At the rev-vdW-DF2 level, W2V2STe7 in P3m1 (-1% equibiaxial strain in (0001)) shows a D(E) averaged from about 0.4 eV below to about 0.4 eV above EF of 0.466 states/eV per atom, a spin polarisation near the Fermi level of -4.91 %, a largest atomic spin magnetic moment of 0.798 μB, a ΔE vs. the undeformed cell of 2.381 meV/atom and an average in-plane stress (σxx + σyy)/2 (tensile > 0) of -1.467 GPa. At the PBEsol+SOC level, plutonium disilicide (PuSi2) in Cmmm shows a magnetization M of 0.00 μB per atom. At the r²SCAN level, USn in R-3m shows a magnetization M of 1.15 μB per atom. According to r²SCAN, α-cadmium diphosphide (external pressure of 3 GPa) has a theoretical energy band gap of 1.63 eV. In the lab, CdP2 (phase not stated) at ambient pressure shows a band gap of 2.02 eV. According to GGA-PBEsol, Li2Al in Cmcm has a D(E) averaged from about 0.2 eV below to about 0.2 eV above EF of 0.377 states/eV per atom. According to HSE, SrAg3Al2 in P6/mmm ([0001] axis strained uniaxially by +3%) has a D(E) averaged from about 0.2 eV below to about 0.2 eV above EF of 0.355 states/eV per atom and a uniaxial stress (+ tensile, − compressive) of 3.541 GPa. According to r2SCAN+D3(BJ), TaW3Se8 in Pmm2 (-1.6% equibiaxial strain in (010)) (remark: doubtful: the average over energy may be far from the value at the Fermi level itself, and can even change the other way) has a D(E) averaged from about 0.4 eV below to about 0.4 eV above EF of 0.263 states/eV per atom. At the r2SCAN+rVV10 level, MnGeCl4 in C2/m shows a Voigt–Reuss–Hill shear modulus of 11.86 GPa, an E_VRH of 30.31 GPa, a largest atomic spin magnetic moment of 4.564 μB and a Poisson's ratio (Voigt–Reuss–Hill average) of 0.278. According to PET-OMAD-S (machine-learned potential), PbCd3S3Se in R3m has a formation energy of -0.52 eV/atom. At the r²SCAN level, SrCa3Po4 in Pm-3m (+1.5% biaxial strain in the (110) plane, other dimensions held) shows a theoretical minimum direct band gap of 1.885 eV. According to r²SCAN, Sn6Pb5Si5 in P3m1 has an average volume per atom of 31.8 Å^3/atom. At the PET-OMat-S (machine-learned potential) level, TaCo5Al4 in P4/mmm shows a formation energy of -0.52 eV/atom.